Simulation summary

Pd$_8$Te$_7$Cl (space group P$\bar{3}$m1, trigonal), two solute atoms far from each other / MS0 (remark: doubtful: it includes the strain energy of another functional's geometry) / defect–defect interaction energy (negative if attractive) 0.231 eV
Mg5InY8Ga2 (space group Cmmm), close pair / LDA (remark: doubtful: it includes the strain energy of another functional's geometry) / defect–defect interaction energy (negative if attractive) 0.147 eV
Zr5ScNbRh5 (space group P1), close pair / HSEsol (remark: doubtful: it includes the strain energy of another functional's geometry) / defect–defect interaction energy (negative if attractive) -0.124 eV
Al$_6$BeP$_2$As$_5$ (space group C2, monoclinic), near pair / r2SCAN+D3(BJ) (remark: doubtful: it includes the strain energy of another functional's geometry) / defect–defect interaction energy (negative if attractive) 0.042 eV